DD-PBE0 on HSE06 geometries gives a silicon substitutional on gallium paired with an iron substitutional on gallium (Si_Ga–Fe_Ga) in beta-Ga2O3 (charge +1, spin 5/2, on the Ga site with 4 O at a mean 1.84 Å and the Ga site with 6 O at a mean 2.00 Å, about Cs symmetry, nucleus: O with 2 Ga at 1.83 to 1.94 Å and 1 Fe at 1.95 Å, 1.95 Å from the atom with the most spin, mean of 2 alike) an isotropic ¹⁷O hyperfine coupling a of -13.3 MHz, an axial ¹⁷O hyperfine coupling b (A∥ = a + 2b) of -2.60 MHz, a quadrupole coupling eQVzz/h of ¹⁷O of 4.41 MHz and a net spin on the atom (in its Voronoi cell) of 0.137 electrons.